First-principles data

[r2SCAN meta-GGA] O_i near the a-Al₂O₃/a-InGa₃Zn₂O₈ interface, interface 1, depth 5.4 Å into a-Al₂O₃, CN(Al) = 1 and CN(O) = 1 for charge 0, CN(Al) = 3 for charge -2 (remark: one site in one model; a metastable level in HSE06; the same calculation in HSE06 missed its lab check): defect level (0/-1) above E_V of a-InGa₃Zn₂O₈ = 1.52 eV, defect level (-1/-2) above E_V of a-InGa₃Zn₂O₈ = 0.50 eV
[TASK] O_i near the a-HfO₂/a-InGa₃Zn₂O₈ interface, d = 0.1 Å into a-HfO₂ (interface 2), coordination 1 In + 2 O for charge +2 and 2 Ga + 1 In + 1 Zn for charge -2 (remark: one site in one model; a metastable level in HSE06; the glass itself may hold the carrier; the defect moves or rebonds away from this site; the same calculation in HSE06 missed its lab check): defect level (0/-1) above E_V of a-InGa₃Zn₂O₈ = 2.02 eV, defect level (-1/-2) above E_V of a-InGa₃Zn₂O₈ = 0.83 eV